rVV10 gives elemental selenium (Se) in Cmme (at a pressure of 6 GPa) a calculated band gap of 0.00 eV. In experiments on Se (trigonal) at ambient pressure, the band gap is 1.8 eV (300 K, direct).